Calculated properties

Within r²SCAN, neutral Nb on the Zr site in rhombohedral ZrTi₃NbN₅ (R3m) (40-atom simulation cell) is found to have a mean radial shift ⟨Δr⟩ of the defect's first neighbours (negative if inward) of -0.009 angstrom. A neutral O vacancy (site 2 of 5) in Y6TaNbO14 (C2/m) (44-atom cell, from the pure elements) was studied in GGA-PBEsol, where its formation energy E_f equals 5.33 eV. The neutral Ge vacancy in tetragonal ZrCuGaGe (P4/nmm) (32-atom supercell, referenced to the pure elements) was studied in MACE-MPA-0 (machine-learned potential), where its formation energy E_f equals 2.41 eV. Within r²SCAN, cubic Hf₃ZrCo₄Ni₄Zn₄ (P4̄3m) is found to have an E_form of -0.28 eV per atom. Within r²SCAN+D3(BJ), rhombohedral InGeTe (R3̄m) is found to have an E_form of -0.26 eV per atom. rhombohedral Pd₂NiGe₄(101̄1) (R3̄m) (9.9 Å thick) was studied in HISS, where its electron work function equals 4.72 eV. Neutral Ni on the Ir site in orthorhombic Ti₃Ir₂NiInAl₂ (Amm2) (27-atom supercell, referenced to the pure elements) was studied in r²SCAN+rVV10, where its formation energy E_f equals 1.36 eV. orthorhombic Y₃Au₄Si₄ (Immm) was studied in MACE-MPA-0 (machine-learned potential), where its E_form equals -0.71 eV per atom. Within r²SCAN, orthorhombic TiMo₁₁(010) (Cmmm) (6.6 Å thick) is found to have an average nearest-neighbor distance ⟨dNN⟩ of 2.668 angstrom, an extent of the slab's atomic coordinates along the surface normal of 4.379 angstrom and a closest atom–atom distance of 2.640 angstrom. Pb substituting for Al in IrCuAl2 (Fm-3m) (1 in 16) was studied in r²SCAN (remark: doubtful), where its energy of substitution equals 3.48 eV. monoclinic Ge₄Si(100) (C2/m) (5.7 Å film with H-terminated surfaces) was studied in GGA-PBEsol, where its ionization potential (IP) equals 4.93 eV. hexagonal C40 TiSi₂(0001) (6.5 Å thick) was studied in HSE, where its density of states within about 0.2 eV of the Fermi energy equals 0.544 states/eV per atom. The neutral Ti vacancy (site 4 of 4) in tetragonal Ti₄NbAl₁₁ (P4mm) (64-atom simulation cell) was studied in r²SCAN+D3(BJ)-ATM, where its density of states within about 0.4 eV of the Fermi energy equals 0.382 states/eV per atom. Within r²SCAN+SOC, the (110) surface of BaSrIn (F-43m) (5.8 Å film) is found to have a density of states within about 0.2 eV of the Fermi energy of 1.659 states/eV per atom. Al substituting for Sn in Cu2ZnSnS4 (P-42c) (1 in 4) was studied in GGA-PBEsol, where its energy of substitution equals -1.55 eV. Within GGA-PBEsol, tetragonal TiAlN (I4̄m2) (remark: without LO-TO splitting) is found to have an ω_max(Γ) of 665 cm⁻¹. SrMgAu2Ge2 (P-3m1) was studied in r²SCAN, where its lattice constant a equals 4.433 angstrom, its lattice constant c equals 7.467 angstrom, its density ρ equals 8.506 g/cm³, its average nearest-neighbor distance ⟨dNN⟩ equals 2.750 angstrom and its closest atom–atom distance equals 2.577 angstrom. A neutral H interstitial in hexagonal Hf₂Ge (P6̄2m) (Ge-rich environment, 27 atoms per supercell) was studied in PET-OMat-S (machine-learned potential), where its formation energy E_f equals -0.44 eV. Within PET-OMat-S (machine-learned potential), orthorhombic In₈Ge₂Sb₄SeS (Amm2) is found to have a bulk modulus K of 40 GPa. A neutral Ar interstitial in Sr2CaCu2 (P4/mbm) (30-atom cell) was studied in HSE, where its density of states within about 0.4 eV of the Fermi energy equals 0.555 states/eV per atom. Within N12-SX, a 2D form of triclinic AgBSe₂ (P1̄) (layer count 2) is found to have an ionization potential (IP) of 5.82 eV. Within GGA-PBEsol, the neutral Pt vacancy in orthorhombic Sc₂IrPt (Cmmm) (32-atom supercell, referenced to the pure elements) is found to have a formation energy E_f of 1.90 eV. Ag replacing Ti in orthorhombic TiTaAl₄ (Cmcm) (site fraction 1/6) was studied in HSE, where its density of states within about 0.4 eV of the Fermi energy equals 0.322 states/eV per atom. Within r²SCAN+rVV10, tetragonal Nb₅WMn₄(110) (P4/mmm) (8.7 Å thick) is found to have a density of states within about 0.2 eV of the Fermi energy of 0.757 states/eV per atom, a spin polarization near the Fermi level of -9.42 % and a largest local spin magnetic moment μ_spin of 3.252 μB.